DFT results

r²SCAN+U gives CoTiTaO6 (space group P42nm) a compression modulus of 243 GPa.

r²SCAN gives Ni2ZnSi (space group P4/mmm, #123) a compression modulus of 180 GPa.

r²SCAN gives Ga5Cr(BO3)6 (space group P-1) a compression modulus of 215 GPa.

r²SCAN gives Zr4Tc7Ge6 (space group Im-3m, #229) a compression modulus of 195 GPa.